DFT results

hexagonal Ca-Mg-Hf compound CaMg$_{14}$Hf (space group P$\bar{6}$m2, hexagonal), neutral vacant Mg site (next to 2 Hf and 10 Mg), calculated in a cell of 32 atoms by r2SCAN+SOC -> density of states within about 0.4 eV of the Fermi level 0.537 states/eV per atom
orthorhombic Ir-Ag-Zn compound IrAg$_{2}$Zn$_{8}$ (space group Immm, orthorhombic) by DFT-PBEsol -> density of states within about 0.4 eV of the Fermi level 0.256 states/eV per atom
tetragonal Y$_{2}$BiO$_{2}$ (yttrium bismuth oxide) (space group I4/mmm, tetragonal) by WC -> density of states within about 0.4 eV of the Fermi level 0.123 states/eV per atom
hexagonal NSi$_{3}$Ta$_{5}$ (space group P6$_{3}$/mcm, hexagonal) by DFT-PBEsol -> density of states within about 0.4 eV of the Fermi level 0.366 states/eV per atom
orthorhombic Ta-Mo-Co compound Ta$_{6}$Mo$_{5}$Co (space group Immm, orthorhombic), neutral vacant Mo site (site 3 of 3), calculated in a cell of 24 atoms by hybrid DFT (HSE06) -> density of states within about 0.4 eV of the Fermi level 0.524 states/eV per atom
tetragonal Mg-La-Sn compound MgLaSn$_{6}$ (space group P4/mmm, tetragonal) by AM05 -> density of states within about 0.4 eV of the Fermi level 0.467 states/eV per atom
tetragonal HfMn$_{4}$As$_{2}$ (hafnium manganese arsenide) (space group P4$_{2}$/mnm, tetragonal) by DFT (r2SCAN) -> density of states within about 0.4 eV of the Fermi level 0.694 states/eV per atom, spin polarisation near the Fermi level -5.66 %, largest spin moment on one atom 1.634 μB
hexagonal Co-Ni compound CoNi$_{7}$ (space group P$\bar{6}$m2, hexagonal), Fe substitutional on Ni (site 1 of 3), substituted fraction x = 1/21 by DFT (r2SCAN) -> density of states within about 0.4 eV of the Fermi level 1.192 states/eV per atom, spin polarisation near the Fermi level -77.02 %, net spin moment of the cell 23.44 μB, largest spin moment on one atom 3.156 μB
monoclinic Al$_{3}$As$_{2}$GaN$_{2}$ (space group Pm, monoclinic) by DFT (LDA) -> density of states within about 0.4 eV of the Fermi level 0.055 states/eV per atom
orthorhombic Co-Ni-Cu-Al compound Co$_{2}$NiCuAl$_{4}$ (space group Amm2, orthorhombic), neutral Cu-on-Ni antisite defect, calculated in a cell of 32 atoms by DFT (r2SCAN) -> density of states within about 0.4 eV of the Fermi level 0.440 states/eV per atom
hexagonal AsNTi$_{2}$ (space group P6$_{3}$/mmc, hexagonal), Pb substitutional on Ti, substituted fraction x = 1/16 by DFT (r2SCAN) -> density of states within about 0.4 eV of the Fermi level 0.425 states/eV per atom
orthorhombic Sr-Ni-Zn compound SrNi$_{2}$Zn$_{3}$ (space group Cmcm, orthorhombic) by DFT-PBEsol -> density of states within about 0.4 eV of the Fermi level 0.526 states/eV per atom
In6Ga (space group C2/m), neutral Ga vacancy, 28-atom cell by hybrid DFT (HSE06) -> density of states within about 0.4 eV of the Fermi level 0.431 states/eV per atom
Ba8CuPt15 (space group R-3m) by DFT (r2SCAN) -> density of states within about 0.4 eV of the Fermi level 0.427 states/eV per atom
A15 Mo$_{3}$Pt (space group Pm$\bar{3}$n, cubic), Fe substitutional on Mo, substituted fraction x = 1/24 by DFT (r2SCAN) -> density of states within about 0.4 eV of the Fermi level 0.959 states/eV per atom, spin polarisation near the Fermi level -3.35 %, net spin moment of the cell 1.978 μB, largest spin moment on one atom 2.977 μB
Nb4Mn3Fe (space group Pmmm), neutral Nb-on-Mn antisite (site 2 of 2), 32-atom cell by BEEF-vdW -> density of states within about 0.4 eV of the Fermi level 0.664 states/eV per atom, spin polarisation near the Fermi level 20.12 %, net spin moment of the cell 1.849 μB, largest spin moment on one atom 0.921 μB
triclinic Hf$_{2}$Pt$_{2}$Se$_{3}$Te$_{5}$ (space group P1, triclinic), Fe substitutional on Pt (site 2 of 2), substituted fraction x = 1/4 by rVV10 -> density of states within about 0.4 eV of the Fermi level 0.369 states/eV per atom, spin polarisation near the Fermi level -26.22 %, net spin moment of the cell 1.393 μB, largest spin moment on one atom 1.485 μB
tetragonal Ta-Cu-Zn compound TaCu$_{4}$Zn$_{5}$ (space group P4/mmm, tetragonal) by DFT-PBEsol -> density of states within about 0.4 eV of the Fermi level 0.300 states/eV per atom
monoclinic Fe-Co-Ni compound Fe$_{2}$Co$_{3}$Ni$_{4}$ (space group C2/m, monoclinic), Mn substitutional on Ni (next to 5 Co, 2 Fe and 5 Ni), substituted fraction x = 1/16 by hybrid DFT (HSE06) -> density of states within about 0.4 eV of the Fermi level 0.260 states/eV per atom, spin polarisation near the Fermi level -27.27 %, net spin moment of the cell 62.89 μB, largest spin moment on one atom 3.762 μB
monoclinic AgAuMgSrZn (space group C2, monoclinic) by optB88-vdW -> density of states within about 0.4 eV of the Fermi level 0.463 states/eV per atom
rhombohedral CGe$_{2}$Si (space group R3m, rhombohedral) by DFT (r2SCAN) -> density of states within about 0.4 eV of the Fermi level 0.101 states/eV per atom
Ti2Sn2SSe7 (space group P1) by HSE06+D3(BJ) -> density of states within about 0.4 eV of the Fermi level 0.213 states/eV per atom
tetragonal CaRuFeP$_{2}$ (calcium ruthenium iron phosphide) (space group I$\bar{4}$m2, tetragonal) by hybrid DFT (HSE06) -> density of states within about 0.4 eV of the Fermi level 0.242 states/eV per atom
orthorhombic CaCu$_{2}$O$_{3}$ (calcium copper oxide) (space group Pmmn, orthorhombic), Sr substitutional on Ca, substituted fraction x = 1/8 by DFT-PBEsol -> density of states within about 0.4 eV of the Fermi level 0.275 states/eV per atom